- NbAu (100) in Cmme, orthorhombic, 3.6 Å thin film: PBEsol+DMFT largest persistent d-electron local moment in the paramagnet 0.205 μB, largest instantaneous d-shell moment m_inst 1.790 μB, m*/m_band 1.161
- FePt2 (110) in I4/mmm, tetragonal, 9.6 Å thin film: PBEsol+DMFT largest persistent d-electron local moment in the paramagnet 2.907 μB, largest instantaneous d-shell moment m_inst 3.047 μB
- PtFeO2 in R-3m: PBEsol+DMFT largest persistent d-electron local moment in the paramagnet 4.706 μB, largest instantaneous d-shell moment m_inst 4.734 μB
- NiO2 in R-3m, sheet, 1 layer: PBEsol+DMFT largest persistent d-electron local moment in the paramagnet 0.000 μB, largest instantaneous d-shell moment m_inst 1.190 μB